Calculated properties

Rh5Ge (space group C2/m), at 6 GPa; SevenNet-l3i5 (machine-learned potential); volume 14.0 Å³ per atom
SnInAg₄Sb₂ (space group P4̄m2); rMS-RPBEl; volume 21.7 Å³ per atom
Pt₅W (space group P4/mmm); MS1; volume 14.9 Å³ per atom
C₇Si (space group P4̄m2); SevenNet-0 (machine-learned potential); volume 6.5 Å³ per atom